Calculated properties

Task: estimate the optB88-vdW//rev-vdW-DF2 result for CH3CH adsorbed on Si-terminated tetragonal MoSi2(112) (remark: the same calculation in rev-vdW-DF2 missed its lab check).
Answer: formation energy ΔE_f with respect to gaseous CH₄ and H₂ 1.14 eV

Task: estimate the B2GP-PLYP-D3(BJ)//ωB97X-D3(BJ) result for the gas-phase dissociative ionization e⁻ + Mo(CO)4(CNMe) → Mo(CO)3(CNMe) + CO⁺ + 2 e⁻ (CNMe: methyl isocyanide) (remark: not checked against measurements).
Answer: thermodynamic threshold energy at 0 K 15.70 eV

Q: What does r2SCAN on r2SCAN+rVV10 geometries give for a C atom (in C4H11N2, which has no bond to the surface; bonded to 3 H and N; one of 2 alike) of reacted N,N'-dimethylacetamidine (turned into C4H11N2 (with H from the slab, with no bond to the surface)) on hydroxylated α-cristobalite SiO₂(101) (single silanols, 4.9 OH/nm²) (at a coverage of 0.61/nm²) (remark: other products may be lower)?
A: The Q_Bader of C (ground state) is 0.36 e, the Bader charge of C with the core hole (hole charge included) is -0.76 e and the Bader electrons gained by the adsorbate upon core-hole creation (overestimates the charge transfer) is 0.08.

Q: What does r2SCAN+rVV10 give for a free-standing (-101) film of 8 cation layers cut from monoclinic (P21/c) Hf0.5Zr0.5O2 (Hf and Zr in alternate planes, with 1 H2O taken up on each face per 35 Å² cell) (remark: the same calculation in HSE06 missed its lab check; sensitive to the arrangement of H; the k-mesh can miss a band edge)?
A: The mean bulk-based ionization potential (IP) of the top and bottom surfaces is 6.97 eV.

Task: estimate the r2SCAN + Boltzmann transport result for Au₃In in Pmmn (a < b setting) (remark: this method missed its lab check).
Answer: electron-phonon resistivity at 373 K along [100] 11.8 uOhm cm, ρ_b(373 K), phonon-limited 15.2 uOhm cm, electron-phonon resistivity at 373 K along [001] 15.9 uOhm cm and orientationally averaged phonon-limited resistivity at 373 K 14.0 uOhm cm

Task: estimate the ωB97M-V//ωB97X-D3(BJ) result for e + In(OH)₂ → OH + In(OH)+ + 2e (dissociative ionization, gas phase) (remark: not checked against measurements).
Answer: thermodynamic threshold energy at 0 K 10.82 eV

Q: What does RPBE give for substitutional H (H_Ta) in the off-centre configuration in Ta (tantalum) in Im3̄m (remark: not checked against measurements)?
A: The ΔE_f relative to the most stable H site is 2.60 eV.

Q: What does LAK on r2SCAN geometries give for a Zn atom (bonded to 4 O at 1.90 to 2.04 Å) (the lower in coupling of 2 such) in amorphous indium gallium zinc oxide with an atomic ratio of In:Ga:Zn = 1:1:4 (pristine, quenched model 1) (remark: such values missed their lab check; a learned potential made the glass)?
A: The ⁶⁷Zn quadrupole coupling C_Q (eQV_zz/h) is -18.5 MHz.